DFT results

Mg₂Zr₃O₈ (C2/m), point defect Sb_{Zr} (site 2 of 2), 1 of 6 replaced; SCAN (remark: doubtful); net spin moment of the cell: 0.500 μB; largest spin moment on one atom: 0.139 μB
(100) SrMg₂InSn surface (I4mm), 11.7 Å thick film; r²SCAN; density of states within about 0.2 eV of the Fermi level: 0.274 states/eV per atom
(110) Sc₆S₅ surface (C2/m), 5.2 Å thick film; HSE06 (remark: doubtful: it includes the strain energy of another functional's geometry); surface energy: 1.14 J/m2
In (I4/mmm); r²SCAN+SOC; density of states within about 0.4 eV of the Fermi level: 0.396 states/eV per atom
(0001) Mg₂In₇ surface (P3̄1m), 14.4 Å thick film; HSE06 (remark: doubtful); density of states within about 0.2 eV of the Fermi level: 0.362 states/eV per atom
La₈RhGe₅ (I4̄); r²SCAN; lattice constant a: 9.265 Å; lattice constant c: 9.492 Å
Sr₂PtZn₃Ga₄ (P4̄m2), point defect v_{Ga}× (site 3 of 3), 30 atoms per supercell, pure elements as reference; r²SCAN; formation energy: 1.30 eV
K2RhF6 (P-3m1); r²SCAN; largest spin moment on one atom: 0.743 μB
Nb₂Co₂GaBi (I4̄2d), point defect Nb_{Ga}×, calculated in a cell of 24 atoms; GAM (remark: doubtful: the moment doesn't fit the electron count, so bands are partly filled on this k-mesh); calculated gap between filled and empty levels: 0.000 eV
tetragonal InTe (I4/mcm), Pd substituting for In (4-fold site), 1 in 16; PBEsol+DMFT; largest lasting moment of a d shell in the paramagnet: 0.062 μB; largest instantaneous moment of a d shell: 0.499 μB
(001) Ba₄Sr₂Ca₃ surface (C2/m), 9.9 Å thick film; r²SCAN; density of states within about 0.2 eV of the Fermi level: 1.489 states/eV per atom
In₂Al₅GaTe₃SeS₄ (Cm); r²SCAN+D4 (remark: doubtful: it includes the strain energy of another functional's geometry); formation energy: -0.65 eV/atom
FePt₄Ni₃ (I4/mmm), point defect Pt_{Fe}×, calculated in a cell of 32 atoms; r²SCAN; density of states within about 0.4 eV of the Fermi level: 0.900 states/eV per atom; spin polarisation near the Fermi level: -55.55 %; net spin moment of the cell: 27.2 μB; largest spin moment on one atom: 3.457 μB
ordered Hf₀.₅Zr₀.₅Cu₃ (Pmm2); PBEsol; density of states within about 0.4 eV of the Fermi level: 0.486 states/eV per atom
stannite Ag₂CdSnS₄, point defect Pb_{Sn}, 1 of 4 replaced; BEEF-vdW; calculated gap between filled and empty levels: 0.121 eV
La₄PdSeSO (P1̄); PBEsol; mean distance from O to its 6 nearest neighbours: 2.699 Å
ScCoIn₅ (P4/mmm), point defect Ni_{Co}, 1 of 4 replaced; PBEsol; substitution energy: -0.26 eV
cubic Laves phase NbCr₂, point defect Zr_{Cr}, 1 of 16 replaced; r²SCAN; density of states within about 0.4 eV of the Fermi level: 0.914 states/eV per atom
SrRhCoO₆ (P312), point defect Oᵢ×, calculated in a cell of 27 atoms; r²SCAN-L; density of states within about 0.4 eV of the Fermi level: 0.491 states/eV per atom; spin polarisation near the Fermi level: -27.19 %; net spin moment of the cell: 9.847 μB; largest spin moment on one atom: 1.069 μB
(010) CsNa₂F₃ surface (Immm), 9.1 Å thick film; r²SCAN; electron affinity: 0.55 eV
TaWS₃Se (Pm), sheet, 2-layer stack; vdW-DF2; cleavage energy: 0.32 J/m2
Mn₅B₃ (Fmmm), point defect P_{B} (10-fold site), 1 of 12 replaced; PBEsol+DMFT; largest lasting moment of a d shell in the paramagnet: 0.989 μB; largest instantaneous moment of a d shell: 2.160 μB
Cu4ZnAl (C2/m); r²SCAN; formation energy: -0.15 eV/atom
CoNiW₂P₄ (P3̄m1), point defect v_{W}×, calculated in a cell of 32 atoms; PBEsol; density of states within about 0.4 eV of the Fermi level: 0.353 states/eV per atom
Ba₆SiGeO₂ (I4̄2m); r²SCANh (remark: doubtful: it includes the strain energy of another functional's geometry); energy of mixing from Ba3GeO and Ba3SiO in the I4/mcm structure: -0.072 meV/atom
In₂GaAlAs₄ (Pm), point defect P_{As} (next to 1 Ga and 3 In), 1 of 16 replaced; PBEsol; calculated gap between filled and empty levels: 0.167 eV
HfZrTiPtS₈ (P2/m); HSE06+D3; mean distance from Zr to its 6 nearest neighbours: 2.532 Å; mean distance from Hf to its 6 nearest neighbours: 2.514 Å
PbMn₂I₆ (C2/m), point defect v_{I}× (next to 1 Mn and 2 Pb), calculated in a cell of 36 atoms; r²SCAN+D3(BJ); net spin moment of the cell: 41 μB; largest spin moment on one atom: 4.650 μB
Co₂NiAgAl₄ (Cmmm); r²SCAN+rVV10; density of states within about 0.4 eV of the Fermi level: 0.451 states/eV per atom
trinickel boride (Ni₃B) (Cmcm), (100) surface plane, 6.8 Å thick film; LDA; density of states within about 0.2 eV of the Fermi level: 0.945 states/eV per atom
In₂Ga₅PAs₆ (Cm), point defect Si_{As} (site 1 of 6), 1 of 18 replaced; LDA; calculated gap between filled and empty levels: 0.000 eV
Ga₈S₈TeSe₃ (Pmm2); GW (G₀W₀@r²SCAN); calculated band gap: 3.72 eV